formula & symmetry & system & method & remark & result \\
\hline
Zn_2 on H-terminated Si(100)-(2×1), one H per dimer atom & - & lowest-energy non-flat-lying structure & r2SCAN+rVV10 & - & shortest Zn-Zn bond length in the cluster 2.65 Å; minimum distance to surface Si atoms 2.82 Å; qB(cluster) 0.16 e; sum of the Hirshfeld spin moments of the cluster atoms 0.0 Bohr magnetons; adhesion energy of the cluster to the support, without cluster relaxation energy (positive = attractive) 0.61 eV \\
step in which adsorbed AlH₃Cl and adsorbed RuCl₃ react to give adsorbed RuHCl₃ and adsorbed AlH₂Cl on Al/Ru-terminated RuAl(110) & - & - & rev-vdW-DF2 & this method missed its lab check; the path may rise further; only an estimate, as no saddle converged & reaction barrier referenced to the separately adsorbed reactants 0.15 eV \\
elementary step CH₃OH* → CH₂OH* + H* on Cl-covered Mo(110) with 8.9 preadsorbed Cl atoms per nm² & - & periodic surface cell of 1.12 square nanometres & RPBE//rev-vdW-DF2 & not checked against measurements; the layer rearranges into a higher form than its reference, and a lower one may exist & ΔE of reaction with adsorbates at infinite separation 2.05 eV \\
amorphous In-Ga-Zn oxide (In:Ga:Zn = 2:1:1) & - & O atom (neighbours Ga at 1.90 Å (which has 5 O), In at 2.05 Å (6 O), In at 2.07 Å (6 O)), defect-free, quenched sample 8, 1 eV broadening, energy scale calibrated to ZnO's measured peak & LAK with a full core hole on r2SCAN geometries & such values missed their lab check; a learned potential made the glass & leading-edge position of the O K-edge XAS at σ_abs = 0.25 Mb 531.89 eV; O K-edge XAS centroid (528–548 eV) 538.74 eV; energy of the 1st of 2 peaks in the oxygen K-edge X-ray absorption spectrum 533.8 eV; photon energy of O K-edge absorption peak 2 of 2 538.0 eV \\
gas-phase dissociative electron attachment e⁻ + Cu(OtBu) → Cu + OtBu⁻ & - & - & CCSD(T)//ωB97X-D3(BJ) & not checked against measurements & thermodynamic threshold (T = 0 K) 1.05 eV \\
amorphous In-Ga-Zn oxide (In:Ga:Zn = 3:2:1) & - & Ga atom (bonded to 4 O; 2.77 Å from the defect) at an O vacancy holding two H (charge +2; as one H on metal and a hydroxyl; the missing O was bonded to 2 In and 1 Ga; nearest metals In at 2.0 Å, In at 2.1 Å, Ga at 2.8 Å, Ga at 3.0 Å and Ga at 3.4 Å) & HSE06 on r2SCAN geometries & such values missed their lab check; a learned potential made the glass & ⁷¹Ga quadrupolar coupling constant C_Q 23.3 MHz \\
gas-phase reaction LaCp2(iPr) → LaCp2 + iPr & - & - & a collision-limit estimate on ωB97M-V//PBE0-D3(BJ) & not checked against measurements & upper bound on log10(k∞/s⁻¹) at 200 °C -6.3; upper bound on log10(k∞/s⁻¹) at 300 °C -1.5; upper bound on log10(k∞/s⁻¹) at 400 °C 1.8 \\
dissociation of adsorbed SiH₃CH₃ into adsorbed SiH₂CH₃ and H on Cl-covered, Si-terminated tetragonal WSi₂(112) (8.0 Cl nm⁻²) & - & periodic surface cell of 1.24 square nanometres & r2SCAN+rVV10//rev-vdW-DF2 & the same calculation in rev-vdW-DF2 missed its lab check on clean surfaces' barriers; the layer has a lower arrangement that the search missed; the surface itself rearranges; counts from the reactant's rearranged layer; the top may be too high, as its layer is in a higher form than the reactant's; may include a further rebuilding of the surface & ETS − E(gas-phase reactant) 1.54 eV \\
cubic osmium monosilicide (OsSi) & Pm3̄m & free-standing 1.03 nm thick (100) film, 7 atomic layers, Si-terminated on both sides, T = 300 K, transport along [010] & PBEsol on rescaled r2SCAN geometries & not checked against measurements; functionals differ widely on its moments & ballistic Landauer conductance per width 12.5 G₀/nm; ballistic conductance per unit area 0.941 ×10¹⁵ S/m²; ballistic conductance per unit area normalised by its bulk value 2.12; bulk-normalized conductivity (CRTA, same τ as bulk) 0.830 \\
amorphous In-Ga-Zn oxide (In:Ga:Zn = 1:2:1) & - & O atom (bonded to 2 In and 1 Ga; 3.31 Å from the defect) at interstitial H (charge +1; as a hydroxyl; nearest metals In at 2.6 Å, Zn at 2.7 Å, In at 2.8 Å, Zn at 2.9 Å and In at 3.0 Å) & HSE06 on r2SCAN geometries & such values missed their lab check; a learned potential made the glass & NQCC C_Q for ¹⁷O 5.74 MHz \\
alpha-gallium mononitride & - & complex of a germanium-on-gallium substitution and a vacancy on the gallium sublattice (Ge_{Ga}–V_{Ga}), total magnetization (μB): 3 for q = +1, 2 for q = 0 & DD-r2SCAN & the spin is unsure; the carrier changes its orbital on the way; from an extrapolated curve; such barriers missed their lab check, and real ones can be far lower & classical barrier for hole capture at charge state 0 (configuration-coordinate diagram) 0.19 eV \\
amorphous In-Ga oxide (In:Ga = 1:5) & - & In atom (bonded to 6 O at 2.10 to 2.62 Å), defect-free, quenched sample 5 & DFT (r2SCAN) & such values missed their lab check, which had only other elements; a learned potential made the glass & ¹¹⁵In NQCC (C_Q) 224 MHz; asymmetry parameter η of the electric field gradient tensor 0.85 \\
bare Al(111) & - & surface Al atom (bonded to 5 Al, and to C and Zn of the adsorbate; 0.6 Å above the adsorbate-free surface's top heavy atom) beside the adsorbed product of the step ZnEt* → Zn* + Et* (earlier: ZnEt2 dissociates at its bond to Et), coverage 0.91 per nm² & PBEsol ΔSCF on r2SCAN+rVV10 geometries & its lab check passed, but had no case like this; the product may have lower forms & BE(Al 2p3/2) relative to the Fermi edge with single-line experimental calibration 72.56 eV; Al 2p3/2 BE shift from the substrate signal -0.09 eV \\
4H-SiC(0001), with one OH on each top Si atom & - & ordered monolayer of the silanetriol C7H10O3Si (O-H* + R-Si(OH)3 → O-Si(OH)2R* + H2O, R = benzyl), 4.88 molecules per nm², 2 per cell & optB88-vdW on rev-vdW-DF2 geometries & this kind of calculation missed its lab check; on the hexagonally stacked one of this polytype's two terraces; such changes were mostly too negative; the silanes aren't cross-linked; the uncoated slab has two close forms, which differ in work function & coating-induced work function change Δφ from the vacuum level shift under flat-band conditions 0.09 eV \\
a-Ti₄₈B₁₂N₄₀ & - & generated by the melt-quench method, ionic motion neglected & PBEsol + Kubo-Greenwood & the same calculation in r2SCAN missed its lab check on glasses; some light atoms bonded to each other; a learned potential made the glass & residual electrical resistivity ρ_res 261 μΩ-cm \\
Sr-Mo co-doped m-HfO₂ (P21/c), 6.25 cat% Sr and 6.25 cat% Mo & - & cell and ions relaxed to zero stress, single Hf₂₈Sr₂Mo₂O₆₄ SQS cell & DFT (r2SCAN) & not checked against measurements & shortest pseudocubic lattice parameter 5.142 Å; intermediate-length cell edge in the pseudocubic setting 5.203 Å; longest pseudocubic axis 5.327 Å \\